Calculated properties

crystal; case; functional; remark; thermodynamic charge-state transition energy (0/-1) measured from the valence band top of 4H-SiC [eV]
•Si≡C3 center with O added close to the SiO2/4H-SiC{0001} interface; interface 1 (SiO2 on the silicon face, (0001), of 4H-SiC), 0.8 Å into the 4H-SiC; r²SCAN; "one site in one model; one charge is only metastable; a lower structure may be missing; the passivant also bonds to other atoms; the same calculation in HSE06 missed its lab check"; -0.02